Calculations on Cd-site Hg (next to 2 S and 2 Se) in Cd5S4Se2Zn (#25) (substitution level 1/20) with r²SCAN yield an a-axis length of 4.138 Å, a cell parameter along the b axis of 12.52 Å, a c of 5.896 Å, a mean dopant–neighbour distance over the 4 closest atoms of 2.617 Å and a volume change per atom of 0.109 %. With GGA-PBEsol, we obtain for the (001) surface plane of Co2Mn3 (#15) (5.8 Å thin film) (remark: doubtful) a WF of 4.6 eV. Calculations on CrHfN3Nb (#12) with HISS (remark: not the ground state) yield a magnetic moment of 0.3 μ_B/atom. With r²SCAN+SOC, we obtain for W substituting for Zr in ScHfZr2N (P2/m) (1 in 12) (remark: doubtful: it includes the strain energy of another functional's geometry) a ΔE_sub of 1.7 eV.